First-principles data

PET-OMat-S (machine-learned potential) predicts that the point defect Cl_S in a sheet of hafnium disulfide (on 1 of 24 sublattice sites) has a substitution energy E_sub of -0.6 eV.
optB88-vdW predicts that the point defect Bi_Sb in As5 Ga3 In3 Sb1 (Pmm2, no. 25) (on 1 of 4 sublattice sites) has a calculated E_LUMO − E_HOMO of 0.000 eV.
GLLB-SC gives PbCdSn2S4 (Pm) a hole conductivity effective mass (directional harmonic mean) of 0.246 m₀.
DFT-r2SCAN predicts that the point defect V_In^{0} (next to 3 Ca, 6 In and 3 Pd) in Ca1 In4 Pd1 (P2_1/m, no. 11) (supercell size: 24 atoms) has an average nearest-neighbor outward relaxation at the defect site of -0.050 Å and a maximum host-atom displacement Δr_max of 0.140 Å.
DFT-PBEsol predicts that the point defect V_Sc^{0} (14-fold site) in Al1 Sc4 Zn3 (R-3m, no. 166) (32-atom cell, chemical potentials of the pure elements) has a defect formation energy of 2.4 eV.
PBEsol+DMFT gives the point defect Nb_Si in CdI2-type silicon disulfide (6.25% Nb-doped) a largest screened d-shell local moment in the paramagnetic phase of 0.735 μB and a largest instantaneous d-shell moment m_inst of 1.681 μB.
DFT-HSE06 gives a (100)-oriented Al1 B5 N6 surface (C2, no. 5) (4.0-Å-thick slab) a calculated bandgap of 1.5 eV.
DFT-r2SCAN gives Al3 As1 N1 P1 (P1, no. 1) a lattice parameter along the a axis of 3.630 Å, a unit cell dimension b of 5.984 Å and a lattice constant c of 9.723 Å.
DFT-HSE06 gives the (100) face of avogadrite (potassium fluoroborate) (13.0-Å-thick slab) a calculated smallest direct gap of 9.151 eV.
DFT-HSE06 predicts that a thin (001)-oriented layer of Nb11 Ta1 (≈15 Å thick, Nb → W substitution at the outermost Nb sites) has a density of states within about 0.2 eV of the Fermi energy of 1.008 states/eV per atom.
DD-r2SCANH predicts that the point defect P_S (site 1 of 4) in Bi3 In1 S6 (Cmc2_1, no. 36) (on 1 of 24 sublattice sites) (remark: doubtful) has a calculated max. energy gap near E_F of 0.986 eV.
DFT (LDA) gives a (010)-oriented Ga2 S1 Se2 surface (Cm, no. 8) (11.3-Å-thick slab) a CBM depth below vacuum of 4.5 eV.
PBEsol0 predicts that the point defect V_Se^{0} in Li2 Se2 Sr1 (P-3m1, no. 164) (supercell size: 30 atoms) (remark: doubtful) has a calculated max. energy gap near E_F of 2.062 eV.
DFT-HSE06 gives La1 Ni3 Zn2 (P6/mmm, no. 191) a density of states within about 0.4 eV of the Fermi energy of 0.358 states/eV per atom.
DFT-PBEsol predicts that ordered Rb0.8K0.2H (R-3m, no. 166) (remark: without LO-TO splitting) has a highest optical phonon frequency at Γ of 739 cm-1.
mBEEF predicts that the (010) surface of Fr2Zn2Te3 (C2/m) (11.2 Å film) (remark: doubtful: the cell's symmetry or starting geometry may have kept it from a lower structure) has an E_vac − E_VBM of 4.3 eV.
DFT-PBEsol predicts that Ba2 Ir1 O3 (Immm, no. 71) has a formation energy from the elements of -2.0 eV atom⁻¹.
DFT-PBEsol gives a (11-20)-oriented yttrium fluoroselenide surface (P6_3/mmc, no. 194) (9.9-Å-thick slab) a calculated smallest direct gap of 2.129 eV.
DFT-HSE06 predicts that the (11-20) surface of Cs3K2AuAs2 (R-3m) (8.9 Å film) (remark: doubtful: it includes the strain energy of another functional's geometry) has an E_surf of 0.3 J m⁻².
DFT-PBEsol predicts that CoIrCu4In6 (C2/m) has a mean atomic volume of 16 Å3/atom.
DD-r2SCANH gives the point defect V_O^{0} (site 3 of 7) in Al2 Ge1 O7 Si1 (Cc, no. 9) (supercell size: 44 atoms) a calculated max. energy gap near E_F of 6.436 eV and a calculated E_LUMO − E_HOMO of 6.436 eV.
DFT-HSE06 gives Cd4ZnSeTe4 (R3m) a calculated bandgap of 1.3 eV.
DFT-r2SCAN predicts that a (100)-oriented As2 Be1 surface (P2_1/c, no. 14) (8.4-Å-thick slab) has a CBM depth below vacuum of 3.8 eV.
DFT-PBEsol gives Sc substituting for Ca in CaAg2In2 (Fmmm) (1 in 6) a substitution energy E_sub of 0.7 eV.
DFT-HSE06 predicts that a (10-10)-oriented Rh1 S2 Te1 surface (R-3m, no. 166) (10.2-Å-thick slab) (remark: doubtful) has a work function Φ of 5.1 eV.
vdW-DF2 gives the point defect V_Bi^{0} in a sheet of Bi1 Br6 Rh1 (supercell size: 32 atoms) a CBM depth below vacuum of 6.7 eV.
DFT-r2SCAN gives the point defect V_Ti^{0} (14-fold site) in Co1 Mo2 Ti3 (P4/mmm, no. 123) (supercell size: 24 atoms) a density of states within about 0.4 eV of the Fermi energy of 1.048 states/eV per atom, a spin polarization near the Fermi level of 0.60 %, a total magnetic moment per cell of 2.549 μB and a maximum site-projected spin moment of 1.292 μB.
HISS gives the point defect Li_Ag (site 6 of 6) in Ag2 Cu1 (P3m1, no. 156) (on 1 of 24 sublattice sites) a density of states within about 0.4 eV of the Fermi energy of 0.219 states/eV per atom.
DFT-r2SCAN predicts that a (0001)-oriented B1 La2 Pd6 surface (R-3m, no. 166) (5.1-Å-thick slab) (remark: doubtful) has a work function Φ of 3.5 eV.
rev-vdW-DF2 predicts that a (100)-oriented Ge1 Pd4 surface (Cmmm, no. 65) (4.0-Å-thick slab) (remark: doubtful: it includes the strain energy of another functional's geometry) has an E_surf of 1.5 J m⁻².
SevenNet-l3i5 (machine-learned potential) predicts that the point defect S_N in C1 N1 Ta2 (Cmc2_1, no. 36) (on 1 of 8 sublattice sites) has a substitution energy E_sub of 1.8 eV.
DFT-PBEsol predicts that a (001)-oriented Co4 Cu1 Se8 surface (F-43m, no. 216) (14.6-Å-thick slab) has a work function Φ of 5.2 eV.